Relaxed structures from a DFT study of interstitial Ag in GaAl7N8 (Cm)

They can include metastable forms and reference structures, such as a clean host or a free molecule. Learned potentials proposed many of the starting structures, and made any amorphous part.

A periodic cell (AgAl28Ga4N32, net moment 1 μB), relaxed in DD-RSH-CAM:
65
Lattice="-5.0094 -6.2314 -5.3961 5.0094 -6.2314 5.3961 -5.0098 -6.2314 5.3975" pbc="T T T"
Al -5.026 -7.815 -2.617
N -4.382 -9.379 -1.838
Al -2.493 -9.34 -1.822
N -4.4 -6.236 -1.81
Al -2.501 -6.232 -1.836
Al -2.47 -3.146 -1.838
N -1.876 -3.185 -0.058
N -7.816 -12.427 -0.014
Al -3.969 -12.44 0.034
N -6.971 -9.393 -0.004
Ga -5.002 -9.414 -0.009
N -1.884 -9.287 -0.048
Al -5.009 -6.238 -0.014
N -1.959 -6.234 -0.036
Al -7.669 -10.871 0.916
N -4.407 -7.779 0.864
Al -2.522 -7.779 0.858
N 0.625 -7.809 0.883
Al -2.505 -4.685 0.863
N 0.601 -4.662 0.899
N -4.194 -10.864 0.962
Al -2.293 -10.783 0.967
N 0.421 -10.779 0.963
N 0.381 -1.675 0.966
N -6.903 -10.93 2.642
Al -4.987 -10.927 2.649
Al -5.031 -7.848 2.619
N -6.927 -14.017 2.664
Al -4.982 -14.015 2.662
N -1.94 -7.773 2.661
Al 0.071 -7.783 2.668
N -1.924 -4.684 2.673
Al 0.023 -4.699 2.689
N -1.865 -14.035 2.796
N -1.877 -10.894 2.776
Al -0.008 -10.895 2.751
N -4.619 -6.228 3.42
Al 2.712 -6.23 3.444
N -4.393 -12.465 3.543
N 0.659 -9.354 3.542
Al -2.751 -6.181 3.469
N 0.835 -6.203 3.46
N -4.419 -15.582 3.586
Al -2.522 -15.599 3.598
Al -2.501 -12.466 3.609
N -4.426 -9.357 3.57
Al -2.537 -9.337 3.59
Ag -0.973 -7.017 4.889
Al -5.024 -15.524 5.363
Ga -5.02 -12.466 5.374
N -1.903 -12.467 5.399
Al -5.022 -9.417 5.355
N -2.011 -9.332 5.4
Ga 0.057 -9.316 5.39
Ga -4.857 -6.216 5.38
N 2.977 -6.223 5.385
Al -2.499 -14.037 6.261
Al -2.524 -10.912 6.273
N 0.616 -10.937 6.271
N 0.895 -7.86 6.418
Al 2.762 -7.906 6.368
Al -2.746 -7.834 6.367
N -1.882 -14.086 8.032
N -1.883 -10.839 8.033
Al -0.031 -10.842 8.018

A periodic cell (AgAl28Ga4N32, atomic moments summing to 0.7 μB), relaxed in r2SCAN:
65
Lattice="-5.0094 -6.2314 -5.3961 5.0094 -6.2314 5.3961 -5.0098 -6.2314 5.3975" pbc="T T T"
Al -4.985 -7.792 -2.73
N -4.395 -9.344 -1.852
Al -7.509 -9.347 -1.837
Al -2.504 -9.342 -1.785
N -4.417 -6.228 -1.808
Al -2.521 -6.211 -1.801
Ag -0.972 -2.324 -0.498
Al -5.018 -12.391 -0.045
N -6.972 -9.347 -0.036
Ga -5.024 -9.342 -0.02
N -1.903 -9.34 0.004
Al -5.026 -6.287 -0.033
N -1.962 -6.188 -0.005
Al -7.517 -10.899 0.862
N -4.409 -10.914 0.9
Al -2.525 -10.891 0.88
N 0.615 -10.881 0.869
N -4.386 -7.769 0.89
Al -2.5 -7.774 0.868
N 0.601 -7.802 0.861
Al -2.66 -4.716 0.922
N 0.81 -4.713 0.959
N 0.9 -1.49 1.032
N -1.88 -10.971 2.638
Al -0.027 -10.972 2.619
N -1.881 -7.723 2.637
Al -0.02 -7.729 2.617
Al 0.021 -4.651 2.649
N -1.888 -4.648 2.641
N -1.913 -14.024 2.664
N -6.93 -10.896 2.671
Al -4.991 -10.879 2.688
Al -4.948 -7.795 2.68
N -6.875 -14.008 2.799
Al -5.025 -13.996 2.782
N 0.395 -9.35 3.416
Al -2.292 -9.349 3.449
N -4.171 -9.38 3.456
Al 2.27 -9.396 3.467
N -4.345 -6.217 3.536
N -4.397 -15.573 3.587
Al -2.495 -12.469 3.573
N -4.383 -12.429 3.559
Al -2.469 -6.2 3.559
N 0.583 -6.221 3.566
Al 2.472 -6.238 3.586
N -1.887 -12.523 5.345
N -1.873 -6.165 5.337
Al -5.011 -15.576 5.382
Ga -5.007 -12.398 5.387
Al -3.97 -9.368 5.426
N -2.027 -9.356 5.386
Ga 0.147 -9.364 5.377
N 2.216 -9.389 5.387
Ga -4.966 -6.277 5.381
N 2.985 -6.234 5.398
Al -2.525 -14.032 6.25
Al -2.292 -11.025 6.361
N 0.42 -11.03 6.36
Al -2.24 -7.677 6.367
N 0.38 -7.672 6.363
Al 2.27 -7.742 6.366
N -1.944 -14.031 8.05
N -1.88 -10.91 8.171
Al -0.01 -10.91 8.15

A periodic cell (AgAl28Ga4N32, atomic moments summing to 0.7 μB), relaxed in r2SCAN:
65
Lattice="-5.0094 -6.2314 -5.3961 5.0094 -6.2314 5.3961 -5.0098 -6.2314 5.3975" pbc="T T T"
Al -5.025 -7.814 -2.615
Al -7.531 -9.368 -1.8
N -4.382 -9.381 -1.838
Al -2.495 -9.341 -1.824
N -4.397 -6.237 -1.81
Al -2.499 -6.231 -1.837
Al -2.469 -3.147 -1.838
N -1.887 -9.287 -0.052
N -1.873 -3.182 -0.06
N -7.803 -12.42 -0.009
Al -3.97 -12.442 0.029
N -6.972 -9.391 -0.004
Ga -5.007 -9.413 -0.01
Al -5.011 -6.234 -0.015
N -1.962 -6.231 -0.037
Al -7.669 -10.863 0.923
N -4.408 -7.777 0.861
Al -2.524 -7.778 0.854
N 0.623 -7.81 0.889
Al -2.507 -4.679 0.862
N 0.601 -4.665 0.899
N -4.199 -10.865 0.959
Al -2.292 -10.784 0.964
N 0.42 -10.78 0.964
N 0.381 -1.676 0.966
N -6.898 -10.93 2.642
Al -4.988 -10.927 2.649
Al -5.03 -7.85 2.618
N -6.923 -14.017 2.665
Al -4.985 -14.018 2.667
N -1.944 -7.779 2.653
Al 0.062 -7.784 2.68
N -1.921 -4.682 2.671
Al 0.019 -4.7 2.687
N -1.865 -14.033 2.798
N -1.88 -10.899 2.774
Al -0.01 -10.9 2.753
N -4.614 -6.228 3.416
Al 2.718 -6.23 3.448
N -4.395 -12.466 3.545
N 0.665 -9.362 3.535
Al -2.74 -6.182 3.468
N 0.838 -6.199 3.455
N -4.417 -15.582 3.589
Al -2.504 -12.467 3.612
N -4.426 -9.358 3.567
Al -2.538 -9.34 3.587
Ag -0.972 -7.023 4.899
Al -5.026 -15.523 5.363
Ga -5.024 -12.468 5.376
N -1.903 -12.469 5.401
Al -5.019 -9.419 5.351
N -2.025 -9.345 5.399
Ga 0.044 -9.301 5.38
Ga -4.862 -6.215 5.378
N 2.983 -6.222 5.385
Al -2.5 -14.036 6.264
Al -2.526 -10.919 6.277
N 0.614 -10.929 6.266
N 0.9 -7.858 6.429
Al 2.769 -7.902 6.366
Al -2.74 -7.837 6.367
N -1.881 -14.086 8.034
N -1.88 -10.839 8.035
Al -0.027 -10.838 8.016
